crystal, space group, system, method, remark, defect formation energy [eV]
orthorhombic TiNbW₂Al₁₂, "Pmmm, orthorhombic", "neutral aluminum vacancy (site 1 of 6), supercell size: 32 atoms, reference: pure elements", PET-OMat-S (machine-learned potential), -, 1.2
tetragonal ZnMnAsO, "P4/nmm, tetragonal", "neutral arsenic on the manganese site, supercell size: 32 atoms, reference: pure elements", r2SCAN+rVV10, doubtful: it includes the strain energy of another functional's geometry, 3.3
rhombohedral Cd₃Zn₄O₇, "R3m, rhombohedral", "neutral zinc vacancy (site 3 of 4), supercell size: 42 atoms, reference: pure elements", r2SCAN+rVV10, doubtful: it includes the strain energy of another functional's geometry, 5.8
NiCu2Al, I-4m2, "neutral Cu vacancy (site 1 of 2), 32-atom cell, from the pure elements", r2SCAN+rVV10, -, 1.3
trigonal Ta₃NbW₈, "P3m1, trigonal", "neutral tungsten vacancy (site 2 of 8), supercell size: 36 atoms, reference: pure elements", SevenNet-0 (machine-learned potential), -, 3.4
monoclinic PdAu, "C2/m, monoclinic", "neutral palladium vacancy, supercell of 36 atoms, under palladium-rich conditions", PBEsol, -, 1.2
PtPd14Bi, Amm2, "neutral Pt-on-Pd antisite (site 2 of 7), 32-atom cell, from the pure elements", MACE-MPA-0 (machine-learned potential), -, 0.0
tetragonal Sr₂Pt₃NiAl₄, "P4̄m2, tetragonal", "neutral aluminum vacancy (site 2 of 3), supercell size: 30 atoms, reference: pure elements", HSE06, doubtful: it includes the strain energy of another functional's geometry, 2.1
monoclinic cesium diuranate (Cs₂U₂O₇), "C2/m, monoclinic", "neutral oxygen vacancy (4-fold site), supercell size: 33 atoms, reference: pure elements", r2SCAN, doubtful: it includes the strain energy of another functional's geometry, 3.9
tetragonal Nb₂CrRuN₂, "P4mm, tetragonal", "neutral ruthenium on the chromium site, supercell size: 24 atoms, reference: pure elements", MACE-MPA-0 (machine-learned potential), -, 0.6
cubic LaPt₄Ge₁₂, "Im3̄, cubic", "neutral germanium on the platinum site, supercell size: 34 atoms, reference: pure elements", r2SCAN, -, 1.7
monoclinic Na₂Te₃Mo₃O₁₆, "C2, monoclinic", "neutral lithium at an interstitial site, supercell size: 24 atoms, reference: pure elements", PBEsol, -, -1.4
monoclinic Ta₂Nb₄As₃P₃, "C2, monoclinic", "neutral phosphorus on the arsenic site (next to 4 Nb and 2 Ta), supercell size: 36 atoms, reference: pure elements", PBEsol, -, -0.7
Mg4YPt2, P42/mnm, "neutral Mg-on-Y antisite, 28-atom cell, from the pure elements", r2SCAN, -, 1.3
HfZrAg, P4/nmm, "neutral O interstitial, 24-atom cell, from the pure elements", r2SCAN, doubtful, -5.9
orthorhombic Ti₂NbCo₂Al₃, "Pmm2, orthorhombic", "neutral nitrogen at an interstitial site, supercell size: 32 atoms, reference: pure elements", PBEsol, -, -2.3
triclinic Pb₃SnSe₄, "P1̄, triclinic", "neutral tin vacancy, supercell size: 32 atoms, reference: pure elements", LDA, doubtful: it includes the strain energy of another functional's geometry, 1.7
trigonal Hf₂Zr₂TaS₁₀, "P3̄m1, trigonal", "neutral hydrogen at an interstitial site, supercell size: 45 atoms, reference: pure elements", SevenNet-0 (machine-learned potential), doubtful: it includes the strain energy of another functional's geometry, 0.5
monoclinic Sc₃Zn₉Al₂, "C2/m, monoclinic", "neutral zinc on the aluminum site, supercell size: 28 atoms, reference: pure elements", r2SCAN, -, 0.2
CaLaBi6, P4/mmm, "neutral Bi vacancy (next to 8 Bi and 4 La), 32-atom cell, from the pure elements", HSE06, doubtful: it includes the strain energy of another functional's geometry, 0.6
rhombohedral Ru₄Ir, "R3̄m, rhombohedral", "neutral nitrogen at an interstitial site, supercell of 35 atoms, under ruthenium-rich conditions", r2SCAN, -, 0.5
triclinic GaAl₄As₂Sb₃, "P1, triclinic", "neutral antimony vacancy (next to 4 Al), supercell size: 40 atoms, reference: pure elements", HSE06, doubtful: it includes the strain energy of another functional's geometry, 3.7
tetragonal CaNiGa₆, "P4/mmm, tetragonal", "neutral gallium vacancy (9-fold site), supercell size: 32 atoms, reference: pure elements", SG4, doubtful: it includes the strain energy of another functional's geometry, 1.4
LiAgCl2, P-4m2, "neutral Ar interstitial, 32-atom cell, from the pure elements", MACE-MPA-0 (machine-learned potential), doubtful, 1.2